InGa₃Se₃S (#6), sheet, 1-layer by PBEsol+D3(BJ) -> electron affinity 4.13 eV
BaSe₂O₅ (#15), sheet, 2-layer slab by PBEsol+D3 -> electron affinity 2.91 eV